Computed values

Crystal	Space group	Functional	Bulk modulus [GPa]
Si12BC11	P3m1	r2SCAN	217